DFT results

crystal & symmetry & case & method & remark & smallest-magnitude principal value of the ¹¹¹Cd hyperfine tensor [MHz] & principal component of the ¹¹¹Cd A tensor intermediate in absolute value [MHz] & largest-magnitude principal value of the ¹¹¹Cd hyperfine tensor [MHz] \\
\hline
diamond-cubic Ge & Fd-3m & Cd on Ge's site, at the measured lattice, charge -1, spin 1/2, about Cs symmetry, nucleus: Cd with 4 Ge at 2.51 to 2.58 Å, part of the defect, 2.58 Å from the atom with the most spin & hybrid DFT (HSE06) & probably depends on the cell's size; sensitive to the k-mesh; rough, as it's sensitive to the k-mesh; the isotropic part lacks core polarization & -4.03 & 144 & 148 \\